DFT results

According to r2SCAN+rVV10, the Cs-K-In-Bi compound Cs$_2$KInBi$_2$ in Ibam has an atomic volume of 44.1 Å^3/atom.

At the r2SCAN+U level, the strontium indium tungsten oxide Sr$_2$InWO$_6$ in P2$_1$/c shows an absolute value of the spin moment μ$_S$ at the W site (SOC included) of 0.42 μ_B and a total spin moment (SOC included) of 0.97 μB per formula unit.

At the r2SCAN+rVV10 level, NaTlB2Cl8 in R-3 shows a distance to the convex hull of 0.0 meV atom⁻¹, a cohesion energy of 3.58 eV/atom, a density ρ of 3.21 g/cm^3 and a formation energy with SOC of -1.348 eV/atom.

According to r2SCAN+rVV10, the yttrium zinc telluride Y$_6$ZnTe$_5$ in C2/m has an imaginary part of the interband dielectric function at 3 eV of 5.0 and an imaginary part of the interband dielectric function at 5 eV of 8.0.

According to DFT (r2SCAN), AgPaVS4 in Imma has an absolute value of the spin moment μ$_S$ at the V site (SOC included) of 2.16 μ_B.

According to r2SCAN+rVV10, the cesium potassium protactinium sulfide Cs$_2$KPaS$_4$ in P2/m has a mean atoms-in-molecules (AIM) charge on Cs of 0.79 e, a mean atoms-in-molecules (AIM) charge on K of 0.80 e, a mean atoms-in-molecules (AIM) charge on Pa of 2.35 e and a mean atoms-in-molecules (AIM) charge on S of -1.18 e.

At the DFT (r2SCAN) level, the Sr-Ag-Ga compound Sr$_2$AgGa$_2$ in C2/m shows an electric field gradient V$_{zz}$ at Ag of 10.3 ×10²¹ V/m² and a silver electric field gradient (EFG) asymmetry parameter of 0.52.

According to r2SCAN+U, BaV2(P2O7)2 in C2/c has a hole effective mass at 3° from the c axis of 5.5 m0 and a hole eff. mass (3° from bc-plane normal) of 38 m0.